KTlReCl6 (space group P-31c, No. 163) by r²SCAN+rVV10 => n(K 3p) per atom summed over filled states 6.0, K 3p-band center vs. VBM (occupied states) -12.49 eV, n(Tl 6s) per atom summed over filled states 2.0, Tl 6s-band center vs. VBM (occupied states) -3.66 eV, n(Tl 6p) per atom summed over filled states 0.7, n(Re 5d) per atom summed over filled states 4.9
Sr2MgIn3 (space group Fmmm, No. 69) by r²SCAN => Drude plasma energy ħΩ_p 2.86 eV, vF,rms 5.19 ×10⁵ m/s, product of resistivity and mean free path 34.3 ×10⁻¹⁶ Ω m², ħω_p,min 2.29 eV, largest principal plasma frequency 3.35 eV, ρλ product along the best axis 28.0 ×10⁻¹⁶ Ω m²